First-principles data

formula & case & functional & result \\
\hline
gas-phase reaction Nb(NMe2)5 + HF → NbF(NMe2)4 + HNMe2 & - & PBE0-D3(BJ) & magnitude of the imaginary frequency at the transition state 234 cm^-1; transition-state F-H bond length (bond being broken) 1.119 angstrom; transition-state Nb-N bond length (bond being broken) 2.245 angstrom; N-H distance of the forming bond at the TS 1.301 angstrom; Nb-F distance of the forming bond at the TS 2.980 angstrom \\
gas-phase reaction Sb(OtBu)3 + NH3 → Sb(NH2)(OtBu)2 + tBuOH & - & PBE0-D3(BJ) & magnitude of the imaginary frequency at the transition state 894 cm^-1; transition-state N-H bond length (bond being broken) 1.201 angstrom; transition-state Sb-O bond length (bond being broken) 2.329 angstrom; O-H distance of the forming bond at the TS 1.286 angstrom; Sb-N distance of the forming bond at the TS 2.145 angstrom \\
gas-phase reaction SbH2(nPr) → SbH + C3H8 & - & PBE0-D3(BJ) & magnitude of the imaginary frequency at the transition state 1163 cm^-1; transition-state Sb-H bond length (bond being broken) 1.764 angstrom; transition-state Sb-C bond length (bond being broken) 2.446 angstrom; C-H distance of the forming bond at the TS 1.469 angstrom \\
gas-phase reaction Lu(OEt)3 → Lu(OH)(OEt)2 + C2H4 & - & PBE0-D3(BJ) & magnitude of the imaginary frequency at the transition state 1515 cm^-1; transition-state C-H bond length (bond being broken) 1.589 angstrom; transition-state O-C bond length (bond being broken) 1.656 angstrom; O-H distance of the forming bond at the TS 1.124 angstrom \\
gas-phase reaction AsH2(hmds) → AsH + SiMe3(NHSiMe3) & hmds: bis(trimethylsilyl)amido & PBE0-D3(BJ) & magnitude of the imaginary frequency at the transition state 1497 cm^-1; transition-state As-H bond length (bond being broken) 1.632 angstrom; transition-state As-N bond length (bond being broken) 2.081 angstrom; N-H distance of the forming bond at the TS 1.383 angstrom \\
gas-phase reaction InH2(NEtMe) → InH2(NHMe) + C2H4 & - & PBE0-D3(BJ) & magnitude of the imaginary frequency at the transition state 913 cm^-1; transition-state C-H bond length (bond being broken) 1.722 angstrom; transition-state N-C bond length (bond being broken) 1.535 angstrom; N-H distance of the forming bond at the TS 1.141 angstrom \\
the gas-phase reaction Rh(dmap)3 + NH3 → Rh(NH2)(dmap)2 + Hdmap & dmap: 1-dimethylamino-2-propoxo & PBE0-D3(BJ) & magnitude of the imaginary frequency at the transition state 612 cm^-1; transition-state N-H bond length (bond being broken) 1.432 angstrom; transition-state Rh-O bond length (bond being broken) 2.138 angstrom; O-H distance of the forming bond at the TS 1.109 angstrom; Rh-N distance of the forming bond at the TS 2.071 angstrom \\
the gas-phase reaction Sb(SiMe3)3 + H2O → Sb(SiMe3)2(OH) + SiHMe3 & - & PBE0-D3(BJ) & magnitude of the imaginary frequency at the transition state 1199 cm^-1; transition-state O-H bond length (bond being broken) 1.164 angstrom; transition-state Sb-Si bond length (bond being broken) 3.279 angstrom; Si-H distance of the forming bond at the TS 1.914 angstrom; Sb-O distance of the forming bond at the TS 2.228 angstrom \\
the gas-phase reaction ZnH(SiH3) → Zn + SiH4 & - & PBE0-D3(BJ) & magnitude of the imaginary frequency at the transition state 931 cm^-1; transition-state Zn-H bond length (bond being broken) 1.728 angstrom; transition-state Zn-Si bond length (bond being broken) 2.407 angstrom; Si-H distance of the forming bond at the TS 2.111 angstrom \\
gas-phase reaction BCl2(NHEt) → BCl2(NH2) + C2H4 & - & PBE0-D3(BJ) & magnitude of the imaginary frequency at the transition state 1954 cm^-1; transition-state C-H bond length (bond being broken) 1.316 angstrom; transition-state N-C bond length (bond being broken) 2.137 angstrom; N-H distance of the forming bond at the TS 1.490 angstrom \\
gas-phase reaction SrEt2 → SrHEt + C2H4 & - & PBE0-D3(BJ) & magnitude of the imaginary frequency at the transition state 437 cm^-1; transition-state C-H bond length (bond being broken) 1.982 angstrom; transition-state Sr-C bond length (bond being broken) 2.737 angstrom; Sr-H distance of the forming bond at the TS 2.191 angstrom \\
gas-phase reaction SiH2(NMe2)2 → SiH3(NMe2) + MeN=CH2 & - & PBE0-D3(BJ) & magnitude of the imaginary frequency at the transition state 799 cm^-1; transition-state C-H bond length (bond being broken) 1.673 angstrom; transition-state Si-N bond length (bond being broken) 2.027 angstrom; Si-H distance of the forming bond at the TS 1.641 angstrom \\